DFT results

Calculations on the band of the Si-O stretch of O bonded to two Al and Si (one mode per cell) at the reacting site after the step O-H* + O-SiMe2(NMe2)* → (O)2SiMe2* + HNMe2 (earlier: SiMe2(NMe2)2 binds at O-H and loses NMe2 as HNMe2) on hydroxylated alpha-Al₂O₃ (0001) carrying 15.3 × 10¹⁴ bridging OH/cm² (1.4 nm² cell) with DFT-PBEsol (remark: such values missed their lab check in r2SCAN+rVV10; the product may have lower forms) yield a harmonic vibrational frequency of 958 cm-1. Calculations on the band of the umbrella of CH3 bonded to O (3 modes per cell) at the reacting site before the step O-Hf(OMe)3* + H2S → O-Hf(OMe)2(SH)* + MeOH (earlier: Hf(OMe)4 monomer binds at O-H and loses OMe as MeOH) on (101) surface of α-cristobalite SiO₂ with 4.9 Q³ silanols/nm² (1.6 nm² cell) with r2SCAN+rVV10 (remark: such values missed their lab check in r2SCAN+rVV10) yield an ω_harm (intensity-weighted mean) of 1469 cm-1 and a harmonic frequency of the deuterated isotopologue (D replacing H) of 1097 cm-1. Calculations on the gas-phase ligand exchange Ir(Me-amd)(CO)2 + AlCl3 → IrCl(CO)2 + Al(Me-amd)Cl2 (Me-amd: N,N'-dimethylacetamidinate) with r2SCAN-D4//ωB97X-D3(BJ) (remark: not checked against measurements) yield a TS enthalpy at 298 K relative to separated reactants (singlet pathway, step 1 of 2) of -115.3 kJ/mol. Calculations on the reaction 2 MoOCl4(g) + 21/2 SiH2Cl2(g) → MoSi2(s) + MoO2Cl2(g) + 3/2 SiCl4(g) + 7 SiHCl3(g) + 7 H2(g) with ωB97M(2) with measured sublimation enthalpies and rev-vdW-DF2's formation energy of the solid (remark: the same calculation in ωB97M-V missed its lab check) yield a heat of reaction at 298 K (ΔH) of -7.39 eV. With r2SCAN+rVV10, we obtain for the band of the bend of SiH bonded to three Si (4 modes per cell) at the reacting site after the step SiH3CH3(g) → SiH3* + CH3* (at two bonded surface atoms (bare Si and bare Si)) on otherwise H-passivated (110) surface of Si (1.3 nm² cell) (remark: the product may have lower forms) a lowest harmonic normal-mode frequency within the band of 608 cm-1 and a highest harmonic frequency in the band of 647 cm-1. Calculations on an O atom (bonded to 1 In and 2 Ga at 1.83 to 2.19 Å) in amorphous In-Ga mixed oxide with a molar In-to-Ga ratio of 2:1 (defect-free, quenched sample 3) with LAK on r2SCAN geometries (remark: such values missed their lab check; a learned potential made the glass) yield a C_Q(¹⁷O) of 5.79 MHz. With LC-ωPBE + transition-state theory with a kT/h prefactor, we obtain for a Ge dangling bond (backed by three O) near the interface of nitrided GeO2 on Ge(001) (5.1 Å into the amorphous GeO2 from interface 1, total charge 0, reaction: Ge• + H2O → Ge-OH + H) (remark: one path at one site in one model; the released atom ends up bonded, not free; an end point may not be fully relaxed; more than one step, with one saddle converged; not checked against measurements) a log10 kf (kf in s⁻¹, ZPE-corrected) at 125 °C of -5.8 and a log10 kf (kf in s⁻¹, ZPE-corrected) at 400 °C of 2.1. With LAK on r2SCAN geometries, we obtain for an O atom (bonded to 2 In and 1 Zn; 2.84 Å from the defect) at an O vacancy holding one H (charge -1; as H on metal; the missing O was bonded to 3 In and 2 Zn; nearest metals In at 1.8 Å, Zn at 2.1 Å, In at 2.3 Å, In at 2.8 Å and Zn at 2.9 Å) in amorphous In-Zn mixed oxide with a molar In-to-Zn ratio of 1:2 (remark: such values missed their lab check; a learned potential made the glass; it may ionize in a larger cell; metals trap two of the electrons, and in HSE06 such forms are almost never as stable as charge +1) a C_Q(¹⁷O) of 3.10 MHz. With DFT-r2SCAN, we obtain for cubic ScAl (Pm3̄m, No. 221) (remark: not checked against measurements) a ballistic conductance per cross-sectional area of the bulk crystal for [111] transport at 300 K of 0.380 ×10¹⁵ S/m². Calculations on Nᵢ–Ge(Al) in wurtzite AlN (P6₃mc, No. 186) (charge +1, spin 1/2, about Cs symmetry, nucleus: N with 1 N at 1.34 Å and 3 Al at 1.85 to 2.22 Å, part of the defect, 1.34 Å from the atom with the most spin) with r2SCAN on HSE06 geometries yield a CQ(¹⁴N) of -4.78 MHz and an atomic spin population (Voronoi partitioning) of 0.257 electrons. With r2SCAN+rVV10, we obtain for the reaction O-Ti(NMe2)3* + H2O → O-Ti(NMe2)2(OH)* + HNMe2 (co-reactant's ligand exchange; following O-H* + Ti(NMe2)4 → O-Ti(NMe2)3* + HNMe2; the grafted Ti is bonded to one O and one OH of the surface) on hydroxylated h-La₂O₃(0001) with 10.0 OH/nm² (1.20 nm² cell) a ZPE(TS) − ZPE(adsorbed state) of -0.10 eV, a change in the transition-state energy on including ZPE, versus separated reactants of 0.00 eV, a zero-point correction to E_ads before reaction of 0.10 eV and a ZPE correction to the reaction energy, separated reactants → separated products of 0.10 eV. Calculations on the short-circuited Ir/o-Hf₀.₅Zr₀.₅O₂/Ir heterostructure (polar Pca2_1 phase, all layers (111)-oriented) (6 cation planes thick, ordered alloy, fcc Ir strained to fit the film, abrupt single-domain model, polarization counted from cubic fluorite, polarized from bottom to top, with one O vacancy just under cation plane 6 from the bottom (by its place in the cubic fluorite), on a site that is threefold in the bulk, one per 45 Å², neutral cell) with r2SCAN+rVV10 (remark: not checked against measurements; the vacancy moved to another sort of site, and these values are for that one) yield a distance from the vacancy to the nearest Zr atom after relaxation of 2.10 Å, a distance from the vacancy to the nearest O atom after relaxation of 2.18 Å, a distance from the vacancy to the nearest Ir atom after relaxation of 1.85 Å and a distance from the vacancy to the nearest Hf atom after relaxation of 1.98 Å. With r2SCAN on HSE06 geometries, we obtain for Bi(Hf) in hafnon (HfSiO₄) (charge 0, spin 1/2, about D2d symmetry, nucleus: O with 1 Si at 1.63 Å, 1 Hf at 2.20 Å and 1 Bi at 2.21 Å, 2.21 Å from the atom with the most spin, mean of 4 alike) a ¹⁷O CQ of 3.81 MHz and an atomic spin population (Voronoi partitioning) of 0.097 electrons. With r2SCAN on HSE06 geometries, we obtain for Pd(Si) in beta-Si₃N₄ (charge +1, spin 1/2, about Cs symmetry, nucleus: N with 2 Si at 1.75 Å and 1 Pd at 1.98 Å, 1.98 Å from the atom with the most spin) (remark: in a test radical the isotropic part was over 25% off the all-electron value) a ¹⁴N isotropic hyperfine coupling constant of 7.22 MHz and a nitrogen-14 anisotropic hyperfine parameter (A∥ − a)/2 of 8.67 MHz. Calculations on a cell of 16 SrO formula units in the NaCl structure with 1 Be substituting for Sr (stress-free, space group R3m, pseudocubic axes a ≤ b ≤ c) with DFT (LDA) (remark: not checked against measurements) yield a lattice constant a of 5.042 Å, a b lattice parameter of 5.042 Å, a c of 5.042 Å, a V/f.u. of 32.04 Å^3 and a maximum lattice angle deviation from 90° of 0.8 deg. With r2SCAN on HSE06 geometries, we obtain for Ga(Zn)–Ag(Zn) in wurtzite ZnO (P6₃mc, No. 186) (charge +1, spin 1/2, about C1 symmetry, nucleus: Ag with 4 O at 2.08 to 2.43 Å, part of the defect and with the most spin) (remark: transition-metal guests' couplings missed their lab check; the orbital term is left out, and may be large) an isotropic hyperfine coupling constant of ¹⁰⁷Ag of 51.0 MHz and a b(¹⁰⁷Ag) (A∥ = a + 2b) of 22.7 MHz.